Computed values

Q: What does r2SCAN meta-GGA give for tetragonal francium thallium arsenide (Fr4Tl5As) (#79)?
A: The electrons per atom (filled shells, Tl 6s) is 1.6, the band centre from the valence band top (filled shells, Tl 6s) is -5.67 eV, the electrons per atom (filled shells, Tl 6p) is 1.9, the band centre from the valence band top (filled shells, Tl 6p) is -1.75 eV, the electrons per atom (filled shells, As 4s) is 1.7 and the band centre from the valence band top (filled shells, As 4s) is -10.11 eV.

Task: estimate the r²SCAN+rVV10 shifted to the HSE06 gap result for monoclinic NaGeVS3 (#11).
Answer: refractive index at 589 nm (along b) 2.48, refractive index at 589 nm (perpendicular to the bc plane) 2.61 and refractive index at 589 nm (along c) 3.84